Task: estimate the DFT-PBEsol result for monoclinic Al1 B1 Ga2 N3 Sb1 (space group Pm).
Answer: cell volume per atom 12.9 Å3/atom